First-principles data

At the r2SCAN, intrinsic part, bands filled at 300 K level, PbTlPd in Fmmm shows a collinear spin Hall conductivity from r2SCAN with spins parallel to the spin current of 86 ħ/e S/cm and a σ_SH (r2SCAN) of 481 ħ/e S/cm.
At the r2SCAN+rVV10 level, Cd2Zn2TeSe3 in C2 shows a calculated VBM–CBM gap of 1.25 eV.
According to r2SCAN, ordered In0.5Al0.5Sb in P-4m2 has a calculated VBM–CBM gap of 0.94 eV.
According to r2SCAN, ZrTiC in C2/m has a ratio of the second-largest to the largest principal plasma energy of 0.95, a solar absorptance α_s (flat surface) of 49 %, a light transmittance τ_v of a layer of thickness 10 nm under daylight illumination of 36 %, a plasmonic FOM (−Re ε/Im ε) at 633 nm of 0.00, an optical reflectivity at a wavelength of 633 nm of 46 % and an absolute reflectance anisotropy between polarizations at 633 nm of 7 points.